Q: What does WC give for the (11-20) surface of Lu in P63/mmc (6.9 Å film)?
A: The density of states within about 0.2 eV of the Fermi level is 1.740 states/eV per atom.

Task: estimate the PW91 result for monoclinic ZrTiSiGe in P21/m.
Answer: density of states within about 0.2 eV of the Fermi level 0.370 states/eV per atom

Q: What does GGA-PBE give for hexagonal CoFe (11-20) in P-6m2 (7.3 Å film)?
A: The density of states within about 0.2 eV of the Fermi level is 1.005 states/eV per atom, the spin polarisation near the Fermi level is -75.72 % and the largest spin moment on one atom is 2.850 μB.

Task: estimate the r²SCAN+rVV10+SOC result for orthorhombic CaPtGa (010) in Pnma (8.8 Å film).
Answer: density of states within about 0.2 eV of the Fermi level 0.532 states/eV per atom

Task: estimate the r²SCAN result for monoclinic TaW2Ge2Si4 (010) in Cm (6.9 Å film).
Answer: density of states within about 0.2 eV of the Fermi level 0.629 states/eV per atom

Q: What does r²SCAN give for monoclinic AgCu4Al5 (010) in Cm (8.2 Å film)?
A: The density of states within about 0.2 eV of the Fermi level is 0.321 states/eV per atom.

Q: What does GGA-PBEsol give for monoclinic ordered NiP0.5As0.5 in C2/m?
A: The density of states within about 0.2 eV of the Fermi level is 0.442 states/eV per atom.

Task: estimate the GGA-PBEsol result for the (11-20) surface of HfAl in P-6m2 (6.1 Å film).
Answer: density of states within about 0.2 eV of the Fermi level 0.512 states/eV per atom

Q: What does DFT-LDA give for tetragonal CoPt3Ni2 (110) in P4/mmm (5.7 Å film)?
A: The density of states within about 0.2 eV of the Fermi level is 1.713 states/eV per atom, the spin polarisation near the Fermi level is -32.43 % and the largest spin moment on one atom is 1.929 μB.

Task: estimate the GGA-PBE result for CrB-type scandium monosilicide (001) (10.9 Å film).
Answer: density of states within about 0.2 eV of the Fermi level 0.541 states/eV per atom

Task: estimate the r²SCAN+D3(BJ) result for orthorhombic ordered ZrSi0.5Ge0.5 (100) in Pmn21 (7.6 Å film).
Answer: density of states within about 0.2 eV of the Fermi level 0.428 states/eV per atom

Task: estimate the r²SCAN result for L10 NiFe (110) (8.7 Å film).
Answer: density of states within about 0.2 eV of the Fermi level 0.737 states/eV per atom, spin polarisation near the Fermi level -60.69 % and largest spin moment on one atom 3.122 μB

Q: What does GGA-PBEsol give for rhombohedral Ti2NO (11-20) in R-3m (4.5 Å film)?
A: The density of states within about 0.2 eV of the Fermi level is 0.793 states/eV per atom.

Task: estimate the RPBE result for monoclinic W2MoSi6 (100) in C2/m (15.6 Å film).
Answer: density of states within about 0.2 eV of the Fermi level 0.312 states/eV per atom

Task: estimate the GGA-PBEsol result for B2 ScRu in Pm-3m.
Answer: density of states within about 0.2 eV of the Fermi level 0.986 states/eV per atom

Task: estimate the GGA-PBEsol result for Au3Bi in Pmmn (remark: doubtful).
Answer: density of states within about 0.2 eV of the Fermi level 0.429 states/eV per atom

Task: estimate the DFT-LDA result for the (11-20) surface of Ni2Al5 in R-3m (5.6 Å film) (remark: doubtful).
Answer: density of states within about 0.2 eV of the Fermi level 0.619 states/eV per atom

Q: What does optB86b-vdW give for Nb2GeS in Imm2 (remark: doubtful)?
A: The density of states within about 0.2 eV of the Fermi level is 0.195 states/eV per atom.

Q: What does GGA-PBEsol give for rhombohedral TiTaCN (11-20) in R3m (6.1 Å film)?
A: The density of states within about 0.2 eV of the Fermi level is 0.412 states/eV per atom.

Q: What does r²SCAN give for trigonal barium disilicide (11-20) in P-3m1 (10.1 Å film)?
A: The density of states within about 0.2 eV of the Fermi level is 0.291 states/eV per atom.

Q: What does GGA-PBEsol give for B2 ZrRu (110) (18.3 Å film)?
A: The density of states within about 0.2 eV of the Fermi level is 0.524 states/eV per atom.

Q: What does DFT-LDA give for a (10-10)-oriented film of Nb2C (diniobium carbide) (about 8 Å thick, with Ti for the outermost Nb)?
A: The density of states within about 0.2 eV of the Fermi level is 0.993 states/eV per atom and the largest spin moment on one atom is 0.000 μB.

Q: What does DFT-LDA give for orthorhombic NbWMo (100) in Fmm2 (4.8 Å film)?
A: The density of states within about 0.2 eV of the Fermi level is 1.450 states/eV per atom.

Q: What does rev-vdW-DF2 give for orthorhombic HfMo (010) in Cmmm (12.3 Å film)?
A: The density of states within about 0.2 eV of the Fermi level is 1.005 states/eV per atom.

Task: estimate the DFT-LDA result for an atomically thin sheet of monoclinic TiSnS4 in P2/m (1 layer).
Answer: density of states within about 0.2 eV of the Fermi level 0.157 states/eV per atom

Task: estimate the GGA-PBE result for orthorhombic TiPtSi2 (100) in Pmn21 (8.1 Å film).
Answer: density of states within about 0.2 eV of the Fermi level 0.484 states/eV per atom

Task: estimate the WC result for the (100) surface of TiWNi4 in C2/m (7.8 Å film).
Answer: density of states within about 0.2 eV of the Fermi level 1.139 states/eV per atom

Task: estimate the GGA-PBEsol result for orthorhombic ordered Zr0.5Ti0.5Si2 (110) in F222 (8.6 Å film).
Answer: density of states within about 0.2 eV of the Fermi level 0.634 states/eV per atom

Q: What does DFT-LDA give for monoclinic TiW3 in C2/m?
A: The density of states within about 0.2 eV of the Fermi level is 0.690 states/eV per atom.

Q: What does GGA-PBEsol give for cubic Li2AgCd (100) in F-43m (4.6 Å film) (remark: doubtful)?
A: The density of states within about 0.2 eV of the Fermi level is 0.372 states/eV per atom.

Task: estimate the GGA-PBE result for the (100) surface of AgCuIn4 in I422 (6.9 Å film).
Answer: density of states within about 0.2 eV of the Fermi level 0.446 states/eV per atom

Task: estimate the GGA-PBE result for orthorhombic NbW (010) in Cmme (9.2 Å film).
Answer: density of states within about 0.2 eV of the Fermi level 0.931 states/eV per atom